First-principles data

We ran r2SCAN+rVV10 on the reaction SiMe2(nOct)(NMe2) → SiMe2(nOct)* + NMe2* (SiMe2(nOct)(NMe2) = (dimethylamino)dimethyl(octyl)silane) on Mo (110), bare (slab cell with a surface area of 1.54 nm²) (remark: this method missed its lab check on barriers; crowded by its periodic images) and found that its transition-state energy relative to the adsorbed state is 0.57 eV and its transition-state level, with the zero of energy at the separated reactants is -1.57 eV.

When the reaction MeSO3H → CH3SO3* + H* (MeSO3H = methanesulfonic acid) on amorphous Si₃N₄, surface groups: 4.3 NH₂/nm² + 4.3 NH/nm² (slab cell with a surface area of 1.16 nm²) is calculated with rev-vdW-DF2//r2SCAN+rVV10 (remark: not checked against measurements; its edge-sharing tetrahedra may be unusually reactive; one patch of a glass that a learned potential made; the slab has a lower form), the reaction energy with the products still adsorbed, referenced to the separated reactants is -1.77 eV.

We ran transition-state theory on r2SCAN+rVV10 on the reaction O-H* + Hf(NMe2)4 → O-Hf(NMe2)3* + HNMe2 (Hf(NMe2)4 = tetrakis(dimethylamido)hafnium) at a full inhibitor layer of pyrrole (bound by pyrrole + OH* → C4H4N* + H2O; 3.3 per nm²) on amorphous HfO₂ with 6.7 OH/nm² (1.19 nm² slab cell, gas phase at 10 Pa) (remark: not checked against measurements; an unconfirmed saddle; one patch of a glass that a learned potential made; with estimated vibrations) and found that its common logarithm of the net per-site reaction rate in s⁻¹ at 150 °C, competition from other reactions ignored is -8.0, its common logarithm of the net per-site reaction rate in s⁻¹ at 250 °C, competition from other reactions ignored is -7.9 and its common logarithm of the net per-site reaction rate in s⁻¹ at 350 °C, competition from other reactions ignored is -7.8.

When the reaction Ru(PF3)5(g) + 15 CH3CH2OH(g) → Ru(s) + 15 CH3CHO(g) + 5 PH3(g) + 15 HF(g) is calculated with CCSD(T) with measured sublimation enthalpies, the reaction enthalpy ΔH at T = 298 K is 20.20 eV.

We ran DFT (r2SCAN) on Sb on Rh's site at the top of the slip by 1/6[11-2] on (111) in Rh in Fm-3m (remark: not checked against measurements) and found that its E_seg at the site nearest the fault plane, negative for binding is -0.195 eV and its change in fault energy per 1% of sites, estimated for a dilute random solid solution is -12.4 mJ/m².

When titanium at the zinc position (TiZn) in ZnInGaO₄ in R3m (ordered host, defect in charge state +2) is calculated with HSE06 (partly with r2SCAN force constants) + T-matrix (remark: not checked against measurements; the defect's scattering is probably a little low; a weak resonance can come from the cell's size; the real, disordered material conducts heat much less well), the resonance frequency for phonon scattering is 2.3 THz.

We ran r2SCAN+rVV10 on Ag lattice-matched in-plane to an Al(100) substrate (2 atomic layers) and found that its E_vac − E_F is 4.34 eV, its shortest distance between the first layer and substrate Al atoms is 2.80 Å, its unsigned Hirshfeld spin moment per atom in the outermost layer is 0.00 μB and its ε_d − E_F (top layer) is -4.44 eV.

We ran ωB97M-V//ωB97X-D3(BJ) on gaseous CF4 (name: carbon tetrafluoride) and found that its adiabatic minus vertical energy of the cation (relaxed cation is a loose complex of fragments) is -1.41 eV.

We ran DFT (r2SCAN) on AlN in P6₃mc (B4 phase, fixed isotropic pressure 8 GPa, tensile axis [2-1-10], all other stresses relaxed, hydrostatic state as the reference for stress and strain) and found that its volumetric strain at a tensile strain of 13.8% is 2.3 %, its volumetric strain at a tensile strain of 14.4% is 2.0 % and its volumetric strain at a tensile strain of 14.7% is 1.6 %.

When C6H6 adsorbed on Si-terminated C54-TiSi2(111) precovered with 17.6 Si per nm² (1.82 nm² cell) is calculated with r2SCAN+rVV10//rev-vdW-DF2 (remark: the same calculation in rev-vdW-DF2 missed its lab check on clean surfaces; the layer is metastable; the clean surface's cell may differ in width), the adsorption energy relative to that on the clean surface (positive = destabilized) is 0.03 eV.

We ran r2SCAN with half a core hole on an O atom (of a hydroxyl; neighbours Zn at 1.94 Å (which has 4 O), Zn at 1.98 Å (4 O), Zn at 2.16 Å (4 O); H at 0.998 Å; 1.0 Å from the defect) at interstitial H (charge +1; as a hydroxyl; nearest metals Zn at 2.2 Å, Zn at 2.4 Å, Ga at 2.4 Å, Zn at 2.5 Å and Zn at 2.5 Å) in amorphous mixed oxide of indium, gallium and zinc in the atomic proportions 1:3:2 (remark: such values missed their lab check; a learned potential made the glass) and found that its shift in the O K-edge absorption threshold with respect to the same atom without the defect is 1.68 eV and its O K-edge XANES centroid shift (same atom, with defect minus without) is 1.16 eV.

When the reaction Si-H* + PCl3 → Si-Cl* + PHCl2 on Si(110), with one H on each top Si atom (1.25 nm² cell, gas at 10 Pa) is calculated with transition-state theory on ωB97M-V//r2SCAN+rVV10 (remark: r2SCAN+rVV10 missed its lab check on sticking probabilities), the Arrhenius activation energy of the reaction from the adsorbed state at 250 °C is 2.17 eV, the log10 of the first-order rate constant for reaction of the adsorbed species, in s⁻¹, at 250 °C is -8.8, the log10(k_−1/s⁻¹) for the reverse step at 250 °C is -14.7 and the log10 of the reaction probability per surface collision at 250 °C is -22.2.

When a surface O atom (bonded to H and Si, and to Al of the adsorbate; donating an H bond to O; 0.1 Å below the adsorbate-free surface's top heavy atom) beside intact adsorbed AlBr3 on α-cristobalite SiO₂ (101) with silanol number α_OH = 4.9 nm⁻² (single silanols) (adsorbed at an areal density of 0.61/nm²) is calculated with HSE06 ΔSCF on r2SCAN+rVV10 geometries (remark: its lab check passed, but had no case like this), the O 1s XPS peak position on a binding-energy scale zeroed at the adsorbate-free surface's vacuum level and calibrated with one measured line is 539.91 eV and the ΔBE(O 1s) vs. the substrate peak is 1.96 eV.

When an O atom (bonded to 4 In; 3.67 Å from the defect) at interstitial H (charge -1; as a hydroxyl; nearest metals In at 2.7 Å, In at 2.9 Å, In at 2.9 Å, In at 3.0 Å and In at 3.2 Å) in amorphous In2O3 is calculated with DFT (r2SCAN) (remark: such values missed their lab check; a learned potential made the glass; the structure isn't a minimum in HSE06; it may ionize in a larger cell; metals trap two of the electrons, and in HSE06 such forms are almost never as stable as charge +1; includes a lasting rearrangement of the glass), the ¹⁷O QCC (C_Q) is -1.72 MHz and the EFG asymmetry parameter η is 0.85.

We ran r2SCAN+rVV10 on wurtzite GaN with Y on 8.33% of the cation sites ((0001) film at -2% biaxial strain, one quasi-random Ga44Y4N48 cell) and found that its effective number of nearest neighbors of Ga is 4.0, its mean bond length of gallium atoms is 1.934 Å, its effective number of nearest neighbors of Y is 4.0, its mean bond length of yttrium atoms is 2.179 Å, its effective number of nearest neighbors of N is 3.9 and its mean bond length of nitrogen atoms is 1.943 Å.

We ran DFT (LDA) on the H-WSTe/WSe₂ heterobilayer with AbA CaC stacking (top layer S-W-Te from the bottom up) (stacking listed bottom to top, anions in uppercase, layers strained to a common in-plane lattice constant) (remark: not checked against measurements) and found that its valence band edge referenced to the upper vacuum level is -3.762 eV and its vacuum-aligned CBM (top-side vacuum reference) is -3.303 eV.

We ran r2SCAN on r2SCAN+rVV10 geometries on a free-standing (011) slab of polar orthorhombic (Pca21) ZrO₂ with 8 cation layers (polar c axis, 1 × (3 O → 2 N) per 38 Å² cell on each surface) (remark: not checked against measurements; includes the effect of the field from its faces' net charge; it may have no barrier to the lower form; rough, as the bare film leaves this phase; only metastable) and found that its reaction energy per 3 O replaced by 2 N in the bare film, consuming NH₃ and releasing H₂O (negative if favorable) is 5.176 eV.

We ran RPBE on Ga2O3 in C2/m (β-gallia-type structure, axes b < c < a, β = 104°, in tension along [101], other stresses relaxed) (remark: the same calculation in r2SCAN missed its lab check) and found that its theoretical tensile strength, taken at the first true-stress peak is 7.13 GPa.

When the ligand transfer F* + Hacac → acac* + HF, which hands acac to a top Zr atom (originally bonded to 6 F) on (100) face of β-ZrF₄ (A = 1.54 nm² per surface cell) is calculated with rev-vdW-DF2//r2SCAN+rVV10 (remark: r2SCAN+rVV10 missed its lab check on barriers), the intrinsic barrier from the adsorbed state is 0.61 eV, the relative energy of the transition state, with the separated reactants as zero is -0.95 eV, the backward barrier from the adsorbed product state is 0.19 eV and the overall barrier including desorption (largest rise from any state to a later one) is 0.78 eV.

When the elementary step Si₂H₆_ad → 2 SiH₃_ad on Si-terminated Mo₅Si₃(110) is calculated with rev-vdW-DF2 (remark: it probably has a faster way to split; a reactant or product has no intact minimum), the transition-state Si–Si bond length for the bond being broken is 3.09 Å, the magnitude of the imaginary vibrational wavenumber at the saddle point, slab kept rigid is 151 cm-1 and the Q_ads^TS (Bader, net) is -0.46 e.

We ran DFT (r2SCAN) on Se on O's site in α-Al2O3 in R-3c (net spin 0 μB at charge +2 and 1 μB at charge +1) (remark: one charge is never the lowest (negative U); a lower electronic state was found; such energies were too low in their lab check) and found that its vertical emission energy for radiative capture of an electron by the defect in charge state +2 is 3.13 eV and its Franck-Condon photoionization energy for hole release from charge +2 is 4.02 eV.

When Al(CH3)3 adsorbed on the bare NiAl(110) surface (molecular adsorbate, areal density 1.08 nm⁻²) is calculated with r2SCAN+rVV10, the Bader charge on the adsorbate (net, positive for electron loss) is -0.12 e and the Δφ upon adsorption is -0.17 eV.

When the reaction CCHCH(O)CHC* → CCHCHCHC* + O* on Ir(111) is calculated with harmonic transition-state theory on RPBE//rev-vdW-DF2, the log10 k_fwd (s⁻¹) at 200 °C is 8.2, the log10 k_fwd (s⁻¹) at 300 °C is 9.2, the log10 k_fwd (s⁻¹) at 400 °C is 9.8 and the 300 °C reverse rate constant per site at unit coverages, log10(k/s⁻¹) is 1.0.

When silver at the zinc position (AgZn) in wurtzite ZnO in P6₃mc (charge +1, spin 1, about Cs symmetry, nucleus: Zn with 4 O at 1.95 to 2.03 Å, 3.24 Å from the atom with the most spin) is calculated with r2SCAN on HSE06 geometries, the ⁶⁷Zn quadrupolar coupling constant C_Q is 12.5 MHz and the net spin within the atom's Voronoi cell is 0.007 electrons.

We ran DFT (r2SCAN) on N migration by the interstitial mechanism in 4H-SiC in P63mc (path: the lowest for long-range travel within one plane, charge -1) (remark: not checked against measurements) and found that its migration energy barrier is 2.47 eV.

When an uncharged 180° domain wall in an SnS-type monolayer of GeS (started on a row with an upper metal, two walls per 6 cells) is calculated with r2SCAN+rVV10 (remark: not checked against measurements; the wall may be at a saddle, and functionals differ widely), the wall line energy γ_DW (negative values indicate a preference for stripes) is 226.51 meV/Å and the maximum polar displacement within a domain as a fraction of the single-domain value is 1.07.

We ran ωB97X-D3(BJ) on the homogeneous gas-phase ligand metathesis InCl₃ + SiH₃N(CH₃)₂ → In(N(CH₃)₂)Cl₂ + SiH₃Cl and found that its length of the new indium–nitrogen bond in the first reaction product is 1.98 Å, its In–N Mayer bond order in the first product (new bond) is 1.10, its q_In (Hirshfeld, product 1) is 0.66 e, its new Si–Cl bond length in the second product is 2.05 Å, its Mayer bond index for the Si-Cl bond formed in the second product is 1.13 and its Hirshfeld charge at the Si center of the second product is 0.34 e.

We ran optB88-vdW//rev-vdW-DF2 on CH₃OH(ads) → CH₂OH(ads) + H(ads) on Al-terminated Al₃Ta(110) (remark: not checked against measurements) and found that its reaction energy E_rxn, non-interacting separate adsorbates is 0.33 eV.

We ran r2SCAN+rVV10 on Ag on Cd's site in wurtzite CdSe in P63mc and found that its Bader charge of the Ag atom in charge state -1 is 0.31 e.

We ran DFT (r2SCAN) on wurtzite AlN with Sc on 16.7% of the cation sites ((0001) film at -3% biaxial strain, one quasi-random Al40Sc8N48 cell, uniform polarization reversal through the layered hexagonal structure) and found that its ferroelectric polarization P_s along c, half of the total reversal 2P_s is 139.5 μC cm⁻².

We ran PBEsol ΔSCF on HSE06 geometries on an O atom (bonded to 2 Zr at 2.06 to 2.23 Å and 2 Hf at 2.26 to 2.35 Å; 2.2 Å from the defect's centre; 2.4 Å into the orthorhombic Hf0.5Zr0.5O2 from the interface) at an O vacancy (charge +1; spin moment 1 μB; 3.0 Å into the orthorhombic Hf0.5Zr0.5O2 from the interface) in a stack of o-phase Hf₀.₅Zr₀.₅O₂(100) on an amorphous SiO₂ layer (remark: atoms' shifts narrowly missed their lab check; one small model of the interface; the alloy is an ordered stand-in) and found that its initial-state part of the O 1s shift (relative to the mean line inside the orthorhombic Hf0.5Zr0.5O2 without the defect) is 0.43 eV and its final-state contribution to the O 1s core-level shift relative to the average line inside defect-free orthorhombic Hf₀.₅Zr₀.₅O₂ is -0.06 eV.

We ran LAK on Pu2C3-type La₂C₃ (r2SCAN-relaxed structure) and found that its specific Sharvin conductance, (001) plane is 0.147 ×10¹⁵ S/m², its specific Sharvin conductance, (110) plane is 0.146 ×10¹⁵ S/m² and its specific Sharvin conductance, (111) plane is 0.146 ×10¹⁵ S/m².